{"compound": "ordered Cd0.25Zn0.75Te", "space_group": "P3m1, trigonal", "system": "biaxial ε∥ = -2.4%, (0001) plane", "method": "r2SCAN meta-GGA", "directional harmonic mean hole mass ⟨1/mh*⟩⁻¹ [m_e]": 0.316}
{"compound": "TiV2NbO8", "space_group": "C2/m", "system": "+1.6% biaxial strain in the (010) plane", "method": "MACE-MPA-0 (machine-learned potential)", "mean atomic volume [Å³/atom]": 11}
{"compound": "RuVO3", "space_group": "R3c, rhombohedral", "method": "SevenNet-0 (machine-learned potential)", "remark": "not the ground state; doubtful: it relaxed to a cell whose proportions differ from the given one's by over 8%", "arithmetic mean of the Voigt and Reuss shear moduli [GPa]": 40.14, "VRH-averaged elastic modulus E [GPa]": 112.8, "C11 [GPa]": 239.0, "C12 [GPa]": 168.8, "C13 [GPa]": 181.8, "C33 [GPa]": 250.4}
{"compound": "BaAlSiH", "space_group": "P3m1, trigonal", "method": "DFT-LDA", "mean atomic volume [Å³/atom]": 20}
{"compound": "PtNiGeSi", "space_group": "Pmc21, orthorhombic", "system": "+2% strain applied along the [001] axis", "method": "DFT (PBEsol)", "largest Pt–ligand distance in the first coordination shell [Å]": 2.906, "average transverse strain [%]": -0.690}
{"compound": "PdIr", "space_group": "R-3m, rhombohedral", "system": "biaxial ε∥ = +1.2%, (0001) plane", "method": "PET-OMat-S (machine-learned potential)", "mean atomic volume [Å³/atom]": 15}
{"compound": "PbSnTi2O6", "space_group": "P4/mmm, tetragonal", "method": "SevenNet-0 (machine-learned potential)", "E_f [eV atom⁻¹]": -2.3}
{"compound": "Ni2OTe", "space_group": "P21/m, monoclinic", "method": "LAK", "remark": "doubtful: it includes the strain energy of another functional's geometry", "E_f [eV atom⁻¹]": -0.5}
{"compound": "CoAg", "space_group": "P3m1", "system": "-1% biaxial strain in the (0001) plane", "method": "DFT (PBEsol)", "a [Å]": 2.654, "unit cell dimension c [Å]": 8.861, "crystallographic density Dx [g cm⁻³]": 10.25, "mean nearest-neighbour (NN) spacing [Å]": 2.511, "shortest bond length from Ag to its first coordination sphere [Å]": 2.654, "largest Ag–ligand distance in the first coordination shell [Å]": 2.940}
{"compound": "CuCNS", "space_group": "P63mc", "method": "PET-MAD-S 1.6 (machine-learned potential)", "lowest optical-branch frequency at the BZ center (negative for an imaginary mode) [cm-1]": 31.25}
{"compound": "CsCl-type FeRh", "system": "biaxial ε∥ = -4.5%, (001) plane", "method": "DFT (PBE)", "computed energy gap [eV]": 0.0}
{"compound": "PtNiGe", "space_group": "Pm, monoclinic", "system": "biaxial ε∥ = +0.8%, (010) plane", "method": "DFT (PBE)", "computed energy gap [eV]": 0.0}
{"compound": "ordered LiTa0.5Nb0.5O3", "space_group": "C2, monoclinic", "system": "+1% strain applied along the [010] axis", "method": "DFT (PBEsol)", "largest Nb–ligand distance in the first coordination shell [Å]": 2.042, "average transverse strain [%]": -0.095}
{"compound": "Ti2IrPdSi4", "space_group": "Pm", "system": "+3% biaxial strain in the (001) plane", "method": "r2SCAN meta-GGA", "density of states within about 0.2 eV of the Fermi energy [states/eV per atom]": 0.498, "strain-induced change in total energy [meV/atom]": 7.753, "mean biaxial stress (tension positive) [GPa]": 2.296}
{"compound": "BiSbSeTe2", "system": "ultrathin sheet, +4.5% in-plane uniaxial strain perpendicular to the shortest lattice vector", "method": "PBE+D3(BJ)", "directional harmonic mean hole mass ⟨1/mh*⟩⁻¹ [m_e]": 0.397, "strain-induced change in total energy [meV/atom]": 11.37, "σ2D (uniaxial, tensile positive) [N/m]": 2.634}
{"compound": "Mn6InSn", "space_group": "P-6m2, hexagonal", "method": "DFT (PBE)", "remark": "not the ground state", "crystallographic density Dx [g cm⁻³]": 8.357, "mean nearest-neighbour (NN) spacing [Å]": 2.530, "a [Å]": 5.480, "unit cell dimension c [Å]": 4.303, "average In-site bond length (12 nearest neighbors) [Å]": 2.757}